{"compound": "orthorhombic HfIr2(311) surface", "space_group": "#65", "method": "DFT-r2SCAN", "work function φ [eV]": 4.75}
{"compound": "triclinic V2Mo13(01-1) surface", "space_group": "#2", "method": "DFT-r2SCAN", "work function φ [eV]": 4.00}
{"compound": "tetragonal Cr2Mn3Ga(110) surface", "space_group": "#123", "method": "DFT-r2SCAN", "work function φ [eV]": 4.54}
{"compound": "monoclinic Sc6GeS3(30-1) surface", "space_group": "#11", "method": "DFT-r2SCAN", "work function φ [eV]": 3.19}
{"compound": "tetragonal Sr5Si3(112) surface", "space_group": "#140", "method": "DFT-r2SCAN", "work function φ [eV]": 2.10}
{"compound": "TaCo2B2", "space_group": "I4/mmm", "system": "(114) surface, no spin", "method": "DFT-r2SCAN", "work function φ [eV]": 4.58}
{"compound": "orthorhombic PrFe2GeC(112) surface", "space_group": "#63", "method": "DFT-r2SCAN", "work function φ [eV]": 3.72}
{"compound": "Ba4Pd", "space_group": "P2/m", "system": "(102) surface", "method": "DFT-r2SCAN", "work function φ [eV]": 2.31}
{"compound": "monoclinic Cr2VO8(001) surface", "space_group": "#12", "method": "r2SCAN+rVV10", "work function φ [eV]": 7.20}
{"compound": "hexagonal PrCrGe3(0001) surface", "space_group": "#194", "method": "DFT-r2SCAN", "work function φ [eV]": 3.85}
{"compound": "orthorhombic NiGeSb(001) surface", "space_group": "#61", "system": "non-spin-polarized", "method": "r2SCAN+rVV10", "work function φ [eV]": 4.83}
{"compound": "ScPd4Au4", "space_group": "I4/mmm", "system": "(210) surface", "method": "DFT-r2SCAN", "work function φ [eV]": 4.82}
{"compound": "tetragonal Ta2Se(001) surface", "space_group": "#129", "method": "r2SCAN+rVV10", "work function φ [eV]": 3.75}
{"compound": "rhombohedral MgB(0001) surface", "space_group": "#166", "method": "DFT-r2SCAN", "work function φ [eV]": 4.23}
{"compound": "Ag3Sn4Se8", "space_group": "C2/m", "system": "(010) surface", "method": "DFT-r2SCAN", "work function φ [eV]": 4.81}
{"compound": "In6Te7", "space_group": "P21/m", "system": "(10-2) surface", "method": "r2SCAN+rVV10", "work function φ [eV]": 5.05}
{"compound": "rhombohedral Ta2Cr2C3(10-14) surface", "space_group": "#166", "method": "DFT-r2SCAN", "work function φ [eV]": 3.76}
{"compound": "Pd4SiAs", "space_group": "Pnma", "system": "(114) surface", "method": "DFT-r2SCAN", "work function φ [eV]": 4.94}
{"compound": "cubic FeGa4(321) surface", "space_group": "#229", "method": "DFT-r2SCAN", "work function φ [eV]": 4.27}
{"compound": "rhombohedral Ca3Cu2Al7(10-11) surface", "space_group": "#166", "method": "DFT-r2SCAN", "work function φ [eV]": 3.04}
{"compound": "Lu2CoRu3", "space_group": "R-3m", "system": "(10-11) surface", "method": "DFT-r2SCAN", "work function φ [eV]": 3.01}
{"compound": "monoclinic Sc2Zr2N3(31-1) surface", "space_group": "#12", "method": "DFT-r2SCAN", "work function φ [eV]": 2.90}
{"compound": "Mg6GaSn2", "space_group": "Immm", "system": "(015) surface", "method": "DFT-r2SCAN", "work function φ [eV]": 3.94}
{"compound": "D03-ordered Fe3Co(210) surface", "method": "DFT-r2SCAN", "work function φ [eV]": 4.24}